Calculated properties

* InAl2P2As (P63mc), (10-10) surface, 3.5 Å film: HISS theoretical smallest direct gap 3.011 eV
* Cs3H2F (Immm), (001) surface, 6.5 Å film: HSE06 theoretical smallest direct gap 3.071 eV
* monoclinic Mo1 N3 Y1(110) surface (P2₁/m), film 8.9 angstroms in thickness: HISS+SOC theoretical smallest direct gap 2.949 eV
* Si3C2Ge (Pmn21), (100) surface, 9.3 Å film: HSE06 theoretical smallest direct gap 0.964 eV
* rhombohedral Cd3 Mg2 S3 Te2 (R3m): HSE06 theoretical smallest direct gap 1.020 eV
* Sn2Te5 (C2/m), (010) surface, 4.3 Å film: HSE06 theoretical smallest direct gap 1.669 eV
* InGa3P3As (R3m), (11-20) surface, 5.9 Å film: HISS theoretical smallest direct gap 1.412 eV
* tetragonal Cd1 K1 O2 Rb1(110) surface (I4mm), film 5.6 angstroms in thickness: HSE06 theoretical smallest direct gap 3.069 eV
* monoclinic strontium metavanadate(010) surface (C2/m), film 3.6 angstroms in thickness: HISS+SOC theoretical smallest direct gap 4.597 eV
* rhombohedral Br6 Hg2 K1 Na1(11-20) surface (R-3), film 10.7 angstroms in thickness: HSE12+SOC theoretical smallest direct gap 4.004 eV
* Rb1 S2 Sc1, (11-20)-oriented film, ~10 Å thick: HSE06 theoretical smallest direct gap 2.740 eV
* CdHg2SSe2 (Cmc21), (100) surface, 12.8 Å film: HSE06 theoretical smallest direct gap 1.533 eV
* tetragonal Ag1 F4 La1(101) surface (P4/mmm), film 6.6 angstroms in thickness: HISS theoretical smallest direct gap 5.851 eV
* tetragonal Au1 La1 O1 (P4/nmm): HSE12s theoretical smallest direct gap 0.717 eV
* monoclinic Br5 Li3 Tl2 (C2/m): HISS theoretical smallest direct gap 4.589 eV, hole mass (harmonic mean over directions) 0.640 m_e
* tetragonal Br2 Cl4 Fr2 Po1(101) surface (I4/mmm), film 12.4 angstroms in thickness: r2SCAN theoretical smallest direct gap 3.440 eV
* Cd2ZnS3 (P63mc), (10-10) surface, 6.9 Å film: HSE06 theoretical smallest direct gap 2.741 eV
* monoclinic cobalt phosphosulphide (P2₁/c): LDA theoretical smallest direct gap 0.650 eV
* SrBeAsH (P3m1): LDA theoretical smallest direct gap 2.325 eV
* PtS2 (P63mc), sheet, 2 layers: sX-LDA theoretical smallest direct gap 1.807 eV
* orthorhombic Ag1 Se2 Y1(001) surface (P2₁2₁2₁), film 6.8 angstroms in thickness: HSE06 theoretical smallest direct gap 3.353 eV
* trigonal Cs1 F6 Li1 Zr1 (P312): BEEF-vdW theoretical smallest direct gap 6.987 eV
* monoclinic Pb6 S5 Te1(010) surface (C2/m), film 12.8 angstroms in thickness: HSE06 theoretical smallest direct gap 1.754 eV
* hexagonal La2 Lu1 O6 Sc1(11-20) surface (P-6m2), film 3.8 angstroms in thickness: HSE06 theoretical smallest direct gap 4.407 eV